At the ωB97M-V/SMD//B3LYP-D4 with no outer waters level, the aqueous species Fe(H2O)6³⁺ (geometry: octahedral, multiplicity: 6) shows a net atomic charge of iron from intrinsic atomic orbitals of 2.03 e, a mean IAO partial charge on the H₂O ligands of 0.16 e, a max q_IAO(H) of 0.460 e and a net spin population (α − β) on Fe of 4.42.

According to ωB97M-V/SMD//B3LYP-D4 with no outer waters, [Fe(CH3N5)(OH)2(H2O)3]⁺(aq) (distorted octahedral, sextet, ligand bound by 1 ring N, protonated at ring N; ligand, in any protonation state: 5-aminotetrazolate) has a net atomic charge of iron from intrinsic atomic orbitals of 1.85 e, an intrinsic atomic orbital charge on the 5-aminotetrazolate ligand of 0.14 e, an average OH ligand charge (IAO) of -0.62 e, a mean IAO partial charge on the H₂O ligands of 0.08 e, a max q_IAO(H) of 0.438 e and a net spin population (α − β) on Fe of 4.26.

According to ωB97M-V/SMD//B3LYP-D4 with no outer waters, aqueous [Fe(NH3)(OH)(H2O)3]⁺ (trigonal bipyramidal, quintet) has a net atomic charge of iron from intrinsic atomic orbitals of 1.39 e, an intrinsic atomic orbital charge on the ammonia ligand of 0.13 e, a mean IAO partial charge on the H₂O ligands of 0.08 e, a hydroxide ligand IAO charge of -0.76 e, a max q_IAO(H) of 0.437 e and a net spin population (α − β) on Fe of 3.75.

At the ωB97M-V/SMD//B3LYP-D4 with no outer waters level, the aqueous species Fe(C2H5N4)(OH)(H2O)4³⁺ (octahedral, sextet, ligand bound by 1 ring N, protonated at ring N ×2; ligand, in any protonation state: 3-amino-1,2,4-triazole) shows a net atomic charge of iron from intrinsic atomic orbitals of 1.90 e, an intrinsic atomic orbital charge on the 3-amino-1,2,4-triazole ligand of 1.11 e, a mean IAO partial charge on the H₂O ligands of 0.13 e, a hydroxide ligand IAO charge of -0.52 e, a max q_IAO(H) of 0.449 e and a net spin population (α − β) on Fe of 4.30.

At the ωB97M-V/SMD//B3LYP-D4 with no outer waters level, the dication [Fe(C2HO4)(H2O)5]²⁺ in water (octahedral, sextet, ligand bound by 1 carboxyl O, protonated at carboxyl O; ligand, in any protonation state: oxalate) shows a net atomic charge of iron from intrinsic atomic orbitals of 1.98 e, an intrinsic atomic orbital charge on the oxalate ligand of -0.63 e, a mean IAO partial charge on the H₂O ligands of 0.13 e, a max q_IAO(H) of 0.454 e and a net spin population (α − β) on Fe of 4.37.

At the ωB97M-V/SMD//B3LYP-D4 with no outer waters level, [Fe(C4H5O4)(OH)(H2O)4]⁺(aq) (octahedral, sextet, ligand bound by 1 carboxyl O, protonated at carboxyl O; ligand, in any protonation state: succinate) shows a net atomic charge of iron from intrinsic atomic orbitals of 1.89 e, an intrinsic atomic orbital charge on the succinate ligand of -0.62 e, a mean IAO partial charge on the H₂O ligands of 0.08 e, a hydroxide ligand IAO charge of -0.58 e, a max q_IAO(H) of 0.443 e and a net spin population (α − β) on Fe of 4.30.

At the ωB97M-V/SMD//B3LYP-D4 with no outer waters level, aqueous [Fe(C2H4NO2)2(H2O)2]⁺ (octahedral, sextet, ligand bound by 2 amine N and 2 carboxyl O; ligand, in any protonation state: glycinate) shows a net atomic charge of iron from intrinsic atomic orbitals of 1.90 e, a mean intrinsic atomic orbital charge per glycinate ligand of -0.57 e, a mean IAO partial charge on the H₂O ligands of 0.12 e, a max q_IAO(H) of 0.448 e and a net spin population (α − β) on Fe of 4.31.

According to ωB97M-V/SMD//B3LYP-D4 with no outer waters, the aqueous species Fe(C3H4N2)(H2O)5³⁺ (octahedral, sextet, ligand bound by 1 ring N, protonated at ring N; ligand, in any protonation state: pyrazole) has a net atomic charge of iron from intrinsic atomic orbitals of 1.99 e, an intrinsic atomic orbital charge on the pyrazole ligand of 0.24 e, a mean IAO partial charge on the H₂O ligands of 0.15 e, a max q_IAO(H) of 0.459 e and a net spin population (α − β) on Fe of 4.39.

At the ωB97M-V/SMD//B3LYP-D4 with no outer waters level, [Fe(C2H6O7P2)(H2O)4](aq) (octahedral, quintet, ligand bound by 2 phosphoryl O, protonated at alcohol O and phosphoryl O ×2; ligand, in any protonation state: 1-hydroxyethane-1,1-diphosphonate) shows a net atomic charge of iron from intrinsic atomic orbitals of 1.42 e, an intrinsic atomic orbital charge on the 1-hydroxyethane-1,1-diphosphonate ligand of -1.61 e, a mean IAO partial charge on the H₂O ligands of 0.05 e, a max q_IAO(H) of 0.436 e and a net spin population (α − β) on Fe of 3.79.

At the ωB97M-V/SMD//B3LYP-D4 with no outer waters level, [Fe(C6H4O2)(OH)(H2O)3](aq) (distorted octahedral, sextet, ligand bound by 2 phenolic O; ligand, in any protonation state: catecholate) shows a net atomic charge of iron from intrinsic atomic orbitals of 1.83 e, an intrinsic atomic orbital charge on the catecholate ligand of -1.42 e, a mean IAO partial charge on the H₂O ligands of 0.09 e, a hydroxide ligand IAO charge of -0.68 e, a max q_IAO(H) of 0.436 e and a net spin population (α − β) on Fe of 4.24.

At the ωB97M-V/SMD//B3LYP-D4 with no outer waters level, [Fe(CN)3(H2O)3](aq) (octahedral, doublet, ligand bound by 3 C; ligand, in any protonation state: cyanide) shows a net atomic charge of iron from intrinsic atomic orbitals of 1.17 e, an IAO fragment charge averaged over the CN ligands of -0.57 e, a mean IAO partial charge on the H₂O ligands of 0.18 e, a max q_IAO(H) of 0.448 e and a net spin population (α − β) on Fe of 1.09.

According to ωB97M-V/SMD//B3LYP-D4 with no outer waters, aqueous [Fe(C3H4N2)2(H2O)4]³⁺ (octahedral, sextet, ligand bound by 2 ring N, protonated at ring N ×2; ligand, in any protonation state: imidazole) has a net atomic charge of iron from intrinsic atomic orbitals of 1.96 e, a mean intrinsic atomic orbital charge per imidazole ligand of 0.24 e, a mean IAO partial charge on the H₂O ligands of 0.14 e, a max q_IAO(H) of 0.455 e and a net spin population (α − β) on Fe of 4.38.

At the ωB97M-V/SMD//B3LYP-D4 with no outer waters level, the dication [Fe(C2H3N3)(H2O)5]²⁺ in water (octahedral, quintet, ligand bound by 1 ring N, protonated at ring N; ligand, in any protonation state: 1,2,4-triazole) shows a net atomic charge of iron from intrinsic atomic orbitals of 1.43 e, an intrinsic atomic orbital charge on the 1,2,4-triazole ligand of 0.13 e, a mean IAO partial charge on the H₂O ligands of 0.09 e, a max q_IAO(H) of 0.434 e and a net spin population (α − β) on Fe of 3.79.

According to ωB97M-V/SMD//B3LYP-D4 with no outer waters, [Fe(OH)2(H2O)4]⁺(aq) (distorted octahedral, sextet) has a net atomic charge of iron from intrinsic atomic orbitals of 1.86 e, an average OH ligand charge (IAO) of -0.63 e, a mean IAO partial charge on the H₂O ligands of 0.10 e, a max q_IAO(H) of 0.439 e and a net spin population (α − β) on Fe of 4.26.

According to ωB97M-V/SMD//B3LYP-D4 with no outer waters, aqueous [Fe(H2PO2)(H2O)5]²⁺ (octahedral, sextet, ligand bound by 1 O; ligand, in any protonation state: hypophosphite) has a net atomic charge of iron from intrinsic atomic orbitals of 1.97 e, an intrinsic atomic orbital (IAO) charge of the H2PO2 ligand of -0.59 e, a mean IAO partial charge on the H₂O ligands of 0.12 e, a max q_IAO(H) of 0.454 e and a net spin population (α − β) on Fe of 4.37.

According to ωB97M-V/SMD//B3LYP-D4 with no outer waters, the aqueous species Fe(NH3)(H2O)5³⁺ (geometry: octahedral, multiplicity: 6) has a net atomic charge of iron from intrinsic atomic orbitals of 2.00 e, an intrinsic atomic orbital charge on the ammonia ligand of 0.22 e, a mean IAO partial charge on the H₂O ligands of 0.15 e, a max q_IAO(H) of 0.459 e and a net spin population (α − β) on Fe of 4.41.

According to ωB97M-V/SMD//B3LYP-D4 with no outer waters, [FeCl4]- in aqueous media (tetrahedral, sextet) has a net atomic charge of iron from intrinsic atomic orbitals of 1.56 e, an average intrinsic atomic orbital (IAO) charge per Cl ligand of -0.64 e and a net spin population (α − β) on Fe of 4.08.

At the ωB97M-V/SMD//B3LYP-D4 with no outer waters level, [Fe(CN)(H2O)5]⁺(aq) (octahedral, quintet, ligand bound by 1 C; ligand, in any protonation state: cyanide) shows a net atomic charge of iron from intrinsic atomic orbitals of 1.40 e, an intrinsic atomic orbital (IAO) charge of the CN ligand of -0.82 e, a mean IAO partial charge on the H₂O ligands of 0.08 e, a max q_IAO(H) of 0.435 e and a net spin population (α − β) on Fe of 3.79.

At the ωB97M-V/SMD//B3LYP-D4 with no outer waters level, the dication [Fe(C7H6N2)(OH)(H2O)4]²⁺ in water (octahedral, sextet, ligand bound by 1 ring N, protonated at ring N; ligand, in any protonation state: benzimidazole) shows a net atomic charge of iron from intrinsic atomic orbitals of 1.89 e, an intrinsic atomic orbital charge on the benzimidazole ligand of 0.20 e, a mean IAO partial charge on the H₂O ligands of 0.12 e, a hydroxide ligand IAO charge of -0.55 e, a max q_IAO(H) of 0.444 e and a net spin population (α − β) on Fe of 4.30.

According to ωB97M-V/SMD//B3LYP-D4 with no outer waters, aqueous [Fe(C2H3O2)2(H2O)4]⁺ (octahedral, sextet, ligand bound by 2 carboxyl O; ligand, in any protonation state: acetate) has a net atomic charge of iron from intrinsic atomic orbitals of 1.95 e, a mean intrinsic atomic orbital charge per acetate ligand of -0.64 e, a mean IAO partial charge on the H₂O ligands of 0.08 e, a max q_IAO(H) of 0.447 e and a net spin population (α − β) on Fe of 4.36.

At the ωB97M-V/SMD//B3LYP-D4 with no outer waters level, the aqueous species Fe(NH3)3(H2O)3³⁺ (geometry: octahedral, multiplicity: 6) shows a net atomic charge of iron from intrinsic atomic orbitals of 1.96 e, an average net charge per ammonia ligand from IAO population analysis of 0.21 e, a mean IAO partial charge on the H₂O ligands of 0.14 e, a max q_IAO(H) of 0.453 e and a net spin population (α − β) on Fe of 4.38.

According to ωB97M-V/SMD//B3LYP-D4 with no outer waters, FeF3(OH)²⁻ (aq) (distorted tetrahedral, quintet) has a net atomic charge of iron from intrinsic atomic orbitals of 1.40 e, an average intrinsic atomic orbital (IAO) charge per F ligand of -0.86 e, a hydroxide ligand IAO charge of -0.82 e, a max q_IAO(H) of 0.364 e and a net spin population (α − β) on Fe of 3.74.

At the ωB97M-V/SMD//B3LYP-D4 with no outer waters level, the dication [Fe(C4H5O6)(H2O)4]²⁺ in water (octahedral, sextet, ligand bound by 1 alcohol OH and 1 carboxyl O, protonated at alcohol O, carboxyl O and coordinated alcohol O; ligand, in any protonation state: L-tartrate) shows a net atomic charge of iron from intrinsic atomic orbitals of 1.97 e, an intrinsic atomic orbital charge on the L-tartrate ligand of -0.49 e, a mean IAO partial charge on the H₂O ligands of 0.13 e, a max q_IAO(H) of 0.458 e and a net spin population (α − β) on Fe of 4.36.

According to ωB97M-V/SMD//B3LYP-D4 with no outer waters, the aqueous species Fe(NH3)6³⁺ (octahedrally coordinated, doublet spin state) has a net atomic charge of iron from intrinsic atomic orbitals of 1.37 e, an average net charge per ammonia ligand from IAO population analysis of 0.27 e, a max q_IAO(H) of 0.352 e and a net spin population (α − β) on Fe of 1.10.